Calculated properties

Crystal, Symmetry, Theory, Result
Cu3GdO7Sr2, "Pmmm, No. 47", "r2SCAN, with a whole hole", σ_abs at the first O K-edge XAS peak (FCH) 0.373 Mb
LiCrP2O7 (lithium chromium diphosphate), "P21, No. 4", "r2SCAN, with a whole hole", σ_abs at the first O K-edge XAS peak (FCH) 1.626 Mb; energy of the first absorption maximum at the oxygen K edge in the full-core-hole (FCH) approximation 536.68 eV; O K-edge energy at the first inflection point (full core hole) 532.1 eV; O K-edge XANES main peak position with a full core hole 536.7 eV
crednerite (CuMnO2), -, "r2SCAN, with a whole hole", σ_abs at the first O K-edge XAS peak (FCH) 0.959 Mb; energy of the first absorption maximum at the oxygen K edge in the full-core-hole (FCH) approximation 532.85 eV; O K-edge energy at the first inflection point (full core hole) 530.2 eV; O K-edge XANES main peak position with a full core hole 541.2 eV
CuMnO4V, "Cmcm, No. 63", "r2SCAN, with a whole hole", σ_abs at the first O K-edge XAS peak (FCH) 0.706 Mb; energy of the first absorption maximum at the oxygen K edge in the full-core-hole (FCH) approximation 530.96 eV; O K-edge energy at the first inflection point (full core hole) 530.4 eV; O K-edge XANES main peak position with a full core hole 532.9 eV
Cu3F2O6Se2, "C2/m, No. 12", "r2SCAN, with a whole hole", σ_abs at the first O K-edge XAS peak (FCH) 1.296 Mb; energy of the first absorption maximum at the oxygen K edge in the full-core-hole (FCH) approximation 532.04 eV; O K-edge energy at the first inflection point (full core hole) 530.1 eV; O K-edge XANES main peak position with a full core hole 532.0 eV
Cu3H2Mo2O10, "P-1, No. 2", "r2SCAN, with a whole hole", σ_abs at the first O K-edge XAS peak (FCH) 0.910 Mb; energy of the first absorption maximum at the oxygen K edge in the full-core-hole (FCH) approximation 530.94 eV; O K-edge energy at the first inflection point (full core hole) 529.5 eV; O K-edge XANES main peak position with a full core hole 530.9 eV
NiSeO4 (nickel(II) selenate), "Cmcm, No. 63", "r2SCAN, with a whole hole", σ_abs at the first O K-edge XAS peak (FCH) 1.554 Mb; energy of the first absorption maximum at the oxygen K edge in the full-core-hole (FCH) approximation 531.81 eV; O K-edge energy at the first inflection point (full core hole) 531.3 eV; O K-edge XANES main peak position with a full core hole 531.8 eV
YCu3O2(SeO3)2Cl, Pmmn, "r2SCAN, with a whole hole", σ_abs at the first O K-edge XAS peak (FCH) 0.188 Mb; energy of the first absorption maximum at the oxygen K edge in the full-core-hole (FCH) approximation 529.63 eV; O K-edge energy at the first inflection point (full core hole) 530.9 eV; O K-edge XANES main peak position with a full core hole 532.5 eV